Simulation summary

Crystal; Symmetry; Case; Functional; Remark; Result
polar orthorhombic (Pca21) HfO2 with N on 3.12% of the anion sites and compensating vacancies on 1.56% of the O sites; -; (111) film at +2% biaxial strain, Hf32O61N2 cell, uniform polarization reversal with the polar and spacer layers swapping roles; r²SCAN; "not checked against measurements; another path to the same state is lower"; polarization switching barrier 60.4 meV per formula unit
zincblende InP; -; Al_i center, net charge: +2, unpaired electrons: 1; GGA-PBEsol; -; "distance between Al and its 4 nearest P neighbours 2.46 Å; Al–P bond-stretching force constant (4 nearest P neighbours) 3.0 eV/Å²; distance between Al and its 6 nearest In neighbours 3.14 Å; Al–In bond-stretching force constant (6 nearest In neighbours) 2.0 eV/Å²"
InN (0001) face covered with adsorbed hydrogen; -; reaction NH2(g) + H* → NH3(g) (abstraction by a radical) at a surface In atom, 3/4 ML H, 1.30 nm² supercell; RPBE//r2SCAN+rVV10; "r2SCAN+rVV10 missed its lab check on barriers; its electronic state is in doubt; no saddle was found"; energetic span δE, max(Ej − Ei) with state j after state i, desorption included 0.88 eV
O_i point defect near the interface of a-Al2O3 on a-InGaZn4O7; -; 4.3 Å into the amorphous InGaZn4O7 from interface 1, bonded to 1 Ga + 1 In + 2 Zn at charge 0, bonded to 2 Al + 1 In + 1 Zn at charge -2; r²SCAN; "one site in one model; includes a wider rearrangement of the stack; the defect moves or rebonds away from this site; not converged with the cell's size; its depth differs with its charge; the same calculation in HSE06 missed its lab check"; effective electron correlation energy, U_eff, of the defect in charge state -1 -1.10 eV
aqueous cleavage of the Ti-N bond of Ti(NH2)3-NHTi(NH2)3 (a cluster model of a nitrogen-rich nitride of Ti) by HO2⁻ (keeping its O-O bond); -; with 3 extra explicit water molecules and 1 M etchant, route where the new group first attaches to the metal; LC-ωPBE-D3(BJ)/SMD//B3LYP-D4; "this method missed its lab check; in ωB97M-V/SMD it lies below a neighboring minimum, so is no barrier from that side; includes the metal's uptake of water; the metal may hold too few waters; forms with a further bridge, which can be much lower, were left out"; relative Gibbs energy of TS2 (hydrogen transfer, 25 °C, separated reactants as zero) -332.0 kJ mol⁻¹
Al2O3(0001) (α phase) with a hydroxylated surface of 5.1 terminal and 5.1 bridging OH per square nanometre; -; etch step *Al + *OH + HBr(g) → *Al-Br + H2O(g) (HBr turning OH into H2O), computational cell spanning 1.37 nm² in the surface plane; HSE06-D3(BJ)//r2SCAN+rVV10; "not checked against measurements; other bonds change too"; "reaction energy ΔEr (free reactants → free products) -0.13 eV; reaction energy before product desorption (relative to isolated reactants) -1.04 eV"
zircon-type HfSiO4; -; Si_Hf center, spin magnetic moments of 0 and 1 μB in charge states 0 and -1, respectively; r²SCAN; "other motions may carry the capture; from an extrapolated curve; such barriers missed their lab check, and real ones can be far lower"; Marcus barrier for valence-band hole capture by the -1 charge state 0.57 eV
ZnO(0001) (wurtzite, hydroxylated, 5.6 bridging OH/nm²); -; "surface Zn atom (bonded to 4 O; 1.3 Å below the adsorbate-free surface's top heavy atom; one of 2 alike) beside intact adsorbed N2H4, areal coverage of 0.92 per square nanometer"; r2SCAN ΔSCF on r2SCAN+rVV10 geometries; "the slab has an unscreened polarization field; the slab's own field lowers the top's lines by roughly 0.2 eV against the substrate's; its calibration, in a metal, may not carry over; a bond of the surface opens"; Zn 2p3/2 BE (vs. E_vac of the adsorbate-free surface, one-point calibration to experiment) 1024.60 eV
Al(C2H5)3 on Al/Sc-terminated Al3Sc(111) with 6.9 preadsorbed Br atoms/nm²; -; 1.16 nm² of surface per periodic cell; optB88-vdW//rev-vdW-DF2; the same calculation in rev-vdW-DF2 missed its lab check on clean surfaces; adsorption energy (negative values indicate binding) -0.82 eV
gas-phase protolysis MgCp2 + CH3OH → Mg(CH3O)Cp + CpH; -; -; PW6B95-D3(BJ)//ωB97X-D3(BJ); -; reaction enthalpy ΔHr (298 K) 43.3 kJ mol⁻¹
the aqueous cleavage of the Si-C bond of Si(OH)3-CF3 (a cluster model of a low-k film, as made or after a plasma) by water; -; 3 further explicit waters, in pure water, associative path; PBE0-D3(BJ)/SMD//B3LYP-D4; this method missed its lab check; "Gibbs free energy barrier at 25 °C (largest rise from the reactants or any preceding minimum) 97.9 kJ mol⁻¹; log10 of the Eyring rate constant per bond (s⁻¹) in pure water at 25 °C -4.4"
Ruddlesden-Popper Sr5Ti4O13 with 2 K for Sr and 2 Ta for Ti in 2 formula units; -; lowest arrangement found, stress-free, space group C2; GGA-PBEsol; not checked against measurements; theoretical electronic band gap 2.04 eV
o-HfO2; Pca2_1; Zr_Hf–La_Hf complex, charge 0, spin 1/2, about C1 symmetry, nucleus: Zr with 7 O at 1.98 to 2.31 Å, part of the defect, 3.69 Å from the atom with the most spin; PBEsol on HSE06 geometries; "a lower, rearranged state exists; the isotropic part is numerically unsure by about 3 MHz; the electron may be partly the host's own; the isotropic part lacks core polarization"; isotropic ⁹¹Zr HFCC 0.10 MHz
surface step Co(CO)3(NO)(ads) → Co(CO)3(ads) + NO(ads) on Co/Si-terminated CoSi(100) with a preadsorbed H coverage of 12.8 nm⁻²; -; 1.17 nm² of surface per periodic cell; RPBE//rev-vdW-DF2; "the layer rearranges into a higher form than its reference, and a lower one may exist; only an estimate, as no saddle converged; further bonds break past the saddle"; saddle-point energy with respect to the gaseous reactant 2.04 eV
LaAlO3 glass; -; reaction La-O + HCl → La-Cl + H-O of one molecule with one La-O bond, for cleavage of one typical La–O bond of length 2.7 Å, La center bound to 7 O, departing O bound to 2 Al and 2 La, angles at O of 77°, 92° and 134° to the bond; PBE0-D3(BJ) on r2SCAN+rVV10 geometries; a learned potential made the glass; theoretical band gap Eg at Γ of the pristine host (no molecule present) 6.04 eV
Si; Fd-3m; Se on Si's site at the Frank partial of interstitial type, Burgers vector 1/3⟨111⟩, line along ⟨110⟩, fault plane (111), core structure: 5/7 ring, with every atom fourfold, one defect per 15.4 Å of line; r²SCAN; -; "nearest-neighbor distance of Se in bulk, q = +1 2.54 Å; Lowdin charge of Se, bulk defect in charge state +1 0.04 e; m_Hirshfeld(Se) in the bulk, q = +1 0.05 Bohr magnetons"